Compound, Symmetry, Case, Method, Remark, Result
MoO₂Cl₂ adsorbed on bare tetragonal SrTiO₃(001) with SrO termination, -, "adsorbed without dissociation, 0.83/nm²", HSE06-D3//r2SCAN+rVV10, not checked against measurements; the real surface's reconstruction is left out, adsorption energy (negative if bound) -4.11 eV
SiHF₂(ads) → SiF₂(ads) + H(ads) on Ti₅Si₃(0001) with mixed Si/Ti termination, -, -, optB88-vdW//rev-vdW-DF2, not checked against measurements; the program warned about an electronic state, "energy change of the surface reaction, each species adsorbed on its own -0.79 eV"
reaction Ni(EtCp)2* → Ni(cyclo[C(CHCH3)CHCHCHCH])(EtCp)* + H* on Ni/Si-terminated NiSi(111) precovered with 2.6 Si per nm², -, 1.54 nm² surface supercell, RPBE//rev-vdW-DF2, the clean surface was searched harder than the layer, "coverage-induced shift of the transition-state energy from its clean-surface value, both relative to the gas phase 0.32 eV"
monoclinic zirconium oxide, -, "N substituting for O, O site type: 3 × Zr at mean 2.09 Å, spin polarization 0 μB at q = +3 and 1 μB at q = +2, metastable minimum used for q = +2", HISS, one charge is never the lowest (negative U); the spin is unsure; a lower electronic state was found; such values missed their lab check, "relaxation energy in charge state +3, from the equilibrium geometry of charge state +2 2.26 eV"
IrAl, Pm-3m, Os on Ir's site, optB86b-vdW on r2SCAN geometries, not checked against measurements, "defect formation energy of dissolved Os, chemical potentials fixed by bulk Os and bulk Ir 0.40 eV"
the reaction Al(C2H5)3* → Al(C2H5)2* + C2H5* on Al/Rh-terminated RhAl(110) precovered with 5.9 Cl per nm², -, 1.01 nm² cell, optB88-vdW//rev-vdW-DF2, "the same calculation in rev-vdW-DF2 missed its lab check on clean surfaces' barriers; the saddle has no imaginary mode on a rigid slab; the layer rearranges into a higher form than its reference, and a lower one may exist; any barrier to entering the layer is left out", energy of the activated complex relative to the reactant in the gas phase -0.88 eV
homogeneous gas reaction in which SiH₂ClCH₂CH₃ and Zn(C₂H₅)₂ swap ligands to yield SiH₂(CH₂CH₃)₂ and Zn(C₂H₅)Cl, -, -, PW6B95-D3(BJ)//ωB97X-D3(BJ), not checked against measurements, activation enthalpy ΔH‡ at 298 K for the singlet pathway from isolated reactants 82.4 kJ mol⁻¹
amorphous In-Ga-Zn oxide (In:Ga:Zn = 1:1:4), -, "O atom (bonded to 4 Zn; 3.07 Å from the defect) at an O vacancy with one H 3.8 Å away (charge -1; as H on metal; the missing O was bonded to 1 In, 1 Ga and 2 Zn; the metals nearest to the vacant site are Zn at 1.6 Å, In at 1.6 Å, Zn at 2.1 Å, Zn at 2.4 Å and Ga at 2.9 Å)", HSE06 on r2SCAN geometries, "such values missed their lab check; a learned potential made the glass; it may ionize in a larger cell; metals trap two of the electrons, and in HSE06 such forms are almost never as stable as charge +1", C_Q(¹⁷O) -2.52 MHz
α-cristobalite SiO₂(101) with 4.9 Q3 silanols (single Si-OH) per nm², -, "reaction O-Sb(OEt)2* + H2O + H2O → O-Sb(OH)(OEt)* + EtOH + H2O (co-reactant's ligand exchange; following O-H* + Sb(OEt)3 → O-Sb(OEt)2* + EtOH; the grafted Sb is bonded to one O of the surface), surface cell area 1.63 nm²", HSE06-D3(BJ)//r2SCAN+rVV10, r2SCAN+rVV10 missed its lab check on barriers, "transition-state energy relative to the adsorbed state 0.94 eV; saddle-point energy relative to the separated reactants -0.37 eV; reverse barrier height with respect to the products in their adsorbed state 0.13 eV; overall reaction barrier, maximum energy rise from any state to a subsequent state, including product desorption 1.59 eV"
amorphous InGaZnO₄ quenched at 3 K/ps, -, "O atom (bonded to 2 In, 1 Ga and 1 Zn; 3.72 Å from the defect) at interstitial H (charge +1; as a hydroxyl; nearest metals Ga at 2.4 Å, Zn at 2.5 Å, In at 2.9 Å, Zn at 3.0 Å and Ga at 3.3 Å)", HSE06 on r2SCAN geometries, such values missed their lab check; a learned potential made the glass, C_Q(¹⁷O) -1.80 MHz
"Si(100)-(2×1), with one Cl on each dimer atom, after 3.4 exchanges per nm² of Cl for F", -, "one impact of a neutral 25 eV Ar atom, incident along the normal, on a line that passes 1.55 Å from F 1.5 Å above the top and 1.89 Å from Si at the top, slab at 0 K, depths below the host's highest atom, negative above it", r2SCAN molecular dynamics, "one trajectory, not a mean", r(projectile–nearest atom) at t = 38.6 fs 2.28 angstrom; r(projectile–nearest atom) at t = 45.5 fs 1.95 angstrom; r(projectile–nearest atom) at t = 65 fs 1.87 angstrom; r(projectile–nearest atom) at t = 84.9 fs 2.07 angstrom; r(projectile–nearest atom) at t = 251.6 fs 2.69 angstrom; r(projectile–nearest atom) at t = 374.5 fs 2.94 angstrom
layered hexagonal (held flat) ZnO with Li on 4.17% of the cation sites and compensating vacancies on 2.08% of the O sites, -, "stress-free, one quasi-random Zn46Li2O47 cell", r2SCAN+rVV10, not checked against measurements, a-axis length 3.422 angstrom; c-axis lattice constant 4.409 angstrom